## TlVBr6 in C2/m
rev-vdW-DF2 results
formation energy: -0.96 eV/atom

## KAuS₂ in Pmmm, #47
r2SCAN results
formation energy: -0.68 eV/atom

## TaMnIr₂ in I4̄m2, #119
PBEsol results
remark: not the ground state
formation energy: -0.40 eV/atom

## SiGe₃S₄Se₄ in Imm2, #44
SCAN results
remark: doubtful: it includes the strain energy of another functional's geometry
formation energy: -0.39 eV/atom

## Fr₂MoAgI₆ in Fm3̄m, #225
optPBE-vdW results
formation energy: -1.01 eV/atom

## Sr2Zn4AlInSi2 in C2
AM05 results
formation energy: -0.29 eV/atom

## Y₃Sc₂Al₂N₇ in I4/mmm, #139
PBEsol results
formation energy: -1.53 eV/atom

## BaMgAuAg in R3m
r2SCAN results
formation energy: -0.48 eV/atom

## Ca₃BPO₃ in P6₃/mmc, #194
LDA results
remark: doubtful: it includes the strain energy of another functional's geometry
formation energy: -2.61 eV/atom

## ScInN₂ in P4/nmm, #129
PET-OMAD-S (machine-learned potential) results
formation energy: -0.94 eV/atom

## Pt5InAs in P4/mmm
PBEsol results
formation energy: -0.35 eV/atom

## stannite ZnAg₂SnTe₄
r2SCAN+rVV10 results
formation energy: -0.21 eV/atom

## Na₄OBrI in I4mm, #107
r2SCAN results
formation energy: -1.62 eV/atom

## Cd₃Hg₂Se₄Te in Cm, #8
vdW-DF results
remark: doubtful: it includes the strain energy of another functional's geometry
formation energy: -0.43 eV/atom

## BaMoAsO₆ in P312, #149
rMS-RPBEl results
formation energy: -1.86 eV/atom

## Li₂IrSb in F4̄3m, #216
rev-vdW-DF2 results
formation energy: -0.28 eV/atom

## Sc₂Se in P6₃/mmc, #194
r2SCAN results
formation energy: -1.13 eV/atom

## InGa₃N₄ in R3m, #160
r2SCAN+D3(BJ)-ATM results
formation energy: -0.48 eV/atom

## Ga2CS in I-42d
r2SCAN results
formation energy: -0.31 eV/atom

## VMoS₄ in Pm, #6
rVV10 results
formation energy: -0.96 eV/atom

## BaRaCaTeO₆ in F4̄3m, #216
PBEsol+D3(BJ) results
formation energy: -2.56 eV/atom

## Ga₄As₂PSb in I4̄, #82
r2SCAN results
formation energy: -0.39 eV/atom

## WFe₂Ni in I4/mmm, #139
r2SCAN results
formation energy: 0.18 eV/atom

## HfSnPtSeS₅ in P1, #1
rVV10 results
formation energy: -0.78 eV/atom

## SrPtCu in P-6m2
mBEEF results
formation energy: -0.55 eV/atom

## AgTl2TaO4 in Cm
LDA results
remark: doubtful: it includes the strain energy of another functional's geometry
formation energy: -1.61 eV/atom

## AlSnS₂ in R3̄m, #166
RPA@r2SCAN results
formation energy: -0.97 eV/atom

## Nb4C2PS in P-6m2
SOGGA11 results
formation energy: -1.05 eV/atom

## W₂SiP in P4mm, #99
r2SCAN results
formation energy: -0.25 eV/atom

## ZrTaW₂Ge₂ in P4mm, #99
r2SCAN-L results
formation energy: -0.18 eV/atom

## Ba₂CN₂O in R3̄m, #166
HSE06 results
formation energy: -1.43 eV/atom

## Ta₄P₄TeSe₃ in C2, #5
PBEsol results
remark: doubtful: it relaxed to a cell whose proportions differ from the given one's by over 8%
formation energy: -0.67 eV/atom